{"compound": "CaMgGa2", "space_group": "Fm-3m", "system": "(110) surface, 4.9 Å film", "method": "MS2", "remark": "doubtful", "work function Φ [eV]": 3.1}
{"compound": "(110) CsCl-type AlPt surface", "system": "4.3 Å slab", "method": "PBEsol", "work function Φ [eV]": 5.0}
{"compound": "(110) Zn3Hf5 surface", "space_group": "#123", "system": "9.0 Å slab", "method": "HSE06", "work function Φ [eV]": 4.3}
{"compound": "(111) cubic GaPu3 surface", "system": "7.7 Å slab", "method": "EV93", "remark": "not the ground state", "work function Φ [eV]": 2.7}
{"compound": "ScAu3", "space_group": "Pmmn", "system": "(001) surface, 14.9 Å film", "method": "HSE06", "work function Φ [eV]": 4.4}
{"compound": "(110) Al5AuRu4 surface", "space_group": "#123", "system": "4.3 Å slab", "method": "r2SCAN", "work function Φ [eV]": 4.7}
{"compound": "SnPd2Hf", "system": "film with its surfaces parallel to the (110) planes, thickness ≈ 9 Å, Zr substituted for the outermost Hf", "method": "r2SCAN", "work function Φ [eV]": 4.1}
{"compound": "Zn3Hf2", "system": "film with its surfaces parallel to the (001) planes, thickness ≈ 8 Å, Hg substituted for the outermost Zn", "method": "HSE06", "work function Φ [eV]": 4.8}